DFT results

## Li8HfO6 (space group R-3, rhombohedral)
PBEsol results
volume: 8.7 Å³ per atom

## Ni5S8 (space group C2/m, monoclinic), -1% equibiaxial strain in (001)
MACE-MPA-0 (machine-learned potential) results
volume: 15.7 Å³ per atom